{"formula": "rhombohedral magnesium hexafluorosilicate", "sg": "R-3", "xc": "r²SCAN", "highest polar LO phonon frequency [cm-1]": 863}
{"formula": "monoclinic CuInMo2O8", "sg": "C2/c", "xc": "r²SCAN", "highest polar LO phonon frequency [cm-1]": 826}